Calculated properties

Calculations on the reaction OH* + APTES → C9H22NO3Si* + H2O (APTES = (3-aminopropyl)triethoxysilane) on amorphous SiO2 with 4.1 OH/nm² (1.45 nm² cell, gas at 10 Pa) with transition-state theory on HSE06-D3(BJ)//r2SCAN+rVV10 (remark: r2SCAN+rVV10 missed its lab check on sticking probabilities; a lower path may exist; one patch of a glass that a learned potential made; the slab has a lower form; with estimated vibrations) yield a log10 of the surface reaction rate constant relative to the adsorbed state, k in s⁻¹, T = 250 °C of -4.0.
With transition-state theory on rev-vdW-DF2//r2SCAN+rVV10, we obtain for the reaction WCl5 → WCl4* + Cl* at a full inhibitor layer of acetic acid (bound by AcOH → C2H3O2* + ½ H2; 7.4 per nm²) on pristine W(110) (1.48 nm² cell, gas at 10 Pa) (remark: not checked against measurements; from a constrained structure, not a true saddle; the adsorbed precursor is ionized, so this holds only at about one per cell; with estimated vibrations) a log10 of the surface reaction rate constant relative to the adsorbed state, k in s⁻¹, T = 400 °C of -28.3.
With transition-state theory on rev-vdW-DF2//r2SCAN+rVV10, we obtain for the reaction Ru(tmm)(CO)3 → Ru(tmm)(CO)2* + CO (Ru(tmm)(CO)3 = tricarbonyl(trimethylenemethane)ruthenium) at a full inhibitor layer of trimethoxy(propyl)silane (bound by Si(nPr)(OMe)3 + H* → SiC5H13O2* + CH4O; 2.5 per nm²) on amorphous HfO2 with 6.7 OH/nm² (1.19 nm² cell, gas at 10 Pa) (remark: not checked against measurements; from a constrained structure, not a true saddle; one patch of a glass that a learned potential made; with estimated vibrations) a log10 of the surface reaction rate constant relative to the adsorbed state, k in s⁻¹, T = 250 °C of -36.8.
Calculations on the reaction MoOCl4 → MoOCl3* + Cl* at a full inhibitor layer of butanal (bound by butanal → C4H7O* + ½ H2; 5.9 per nm²) on pristine Mo(110) (1.54 nm² cell, gas at 10 Pa) with transition-state theory on optB88-vdW//r2SCAN+rVV10 (remark: not checked against measurements; an unconfirmed saddle; each molecule is taken to wait as the bound ion; the adsorbed precursor is ionized, so this holds only at about one per cell; the inhibitors move aside, over an unknown barrier; with estimated vibrations) yield a log10 of the surface reaction rate constant relative to the adsorbed state, k in s⁻¹, T = 400 °C of -3.2.
Calculations on the reaction [C2H6N]* + RuCp2 → C5H5* + [C2H6N]Ru(C5H5) (RuCp2 = bis(cyclopentadienyl)ruthenium) at a full inhibitor layer of bis(dimethylamino)dimethylsilane (bound by SiMe2(NMe2)2 → SiC4H12N* + C2H6N*; 1.1 per nm²) on bare TiN(100) (1.78 nm² cell, gas at 10 Pa) with transition-state theory on rev-vdW-DF2//r2SCAN+rVV10 (remark: not checked against measurements; a structure isn't fully relaxed; an upper limit; from a constrained structure, not a true saddle; its electronic state is in doubt; with estimated vibrations) yield a log10 of the surface reaction rate constant relative to the adsorbed state, k in s⁻¹, T = 250 °C of -21.2.
Calculations on the reaction [C11H19O2]* + Hf(NMe2)4 → NMe2* + [C11H19O2]Hf(NMe2)3 (Hf(NMe2)4 = tetrakis(dimethylamido)hafnium) at a full inhibitor layer of 2,2,6,6-tetramethyl-3,5-heptanedione (enol) (bound by Hthd + NH2* → C11H19O2* + NH3; 1.7 per nm²), less one molecule per cell, on amorphous Si3N4 with 4.3 NH2 and 4.3 NH per 100 Å² of surface (1.16 nm² cell, gas at 10 Pa) with transition-state theory on ωB97M-V//r2SCAN+rVV10 (remark: not checked against measurements; from a constrained structure, not a true saddle; its edge-sharing tetrahedra may be unusually reactive; one patch of a glass that a learned potential made; other bonds change too; the reference layer relaxed to a lower form; the slab has a lower form; with estimated vibrations) yield a log10 of the surface reaction rate constant relative to the adsorbed state, k in s⁻¹, T = 250 °C of -44.0.
With transition-state theory on rev-vdW-DF2//r2SCAN+rVV10, we obtain for the reaction MoCl5 → MoCl4* + Cl* at a full inhibitor layer of benzotriazole (bound by benzotriazole + OH* → C6H4N3* + H2O; 3.6 per nm²) on amorphous Al2O3 with 7.2 OH per nm² (1.11 nm² cell, gas at 10 Pa) (remark: not checked against measurements; a structure isn't fully relaxed; from a constrained structure, not a true saddle; one patch of a glass that a learned potential made; the slab has a lower form; the top may be a constrained point on the way into the layer; with estimated vibrations) a log10 of the surface reaction rate constant relative to the adsorbed state, k in s⁻¹, T = 400 °C of -16.9.
Calculations on the reaction [C2H3O2]* + HfI4 → I* + [C2H3O2]HfI3* at a full inhibitor layer of acetic acid (bound by AcOH → C2H3O2* + ½ H2; 7.6 per nm²) on pristine Ru(0001) (1.57 nm² cell, gas at 10 Pa) with transition-state theory on rev-vdW-DF2//r2SCAN+rVV10 (remark: not checked against measurements; with estimated vibrations) yield a log10 of the surface reaction rate constant relative to the adsorbed state, k in s⁻¹, T = 250 °C of -5.9.